| compound | space group | method | Néel temperature T<sub>N</sub> [K] | mean-field transition temperature T<sub>MF</sub> [K] | Weiss constant θ [K] | energy width of the spin-wave spectrum [meV] | spin-wave velocity along the fastest direction [km/s] | slowest spin-wave velocity v<sub>sw</sub> [km/s] |
|---|---|---|---|---|---|---|---|---|
| Cl14 Fe1 Hg1 | #5 | r²SCAN+rVV10 | 1.8 | 4.6 | -3.7 | 0.65 | 0.61 | 0.13 |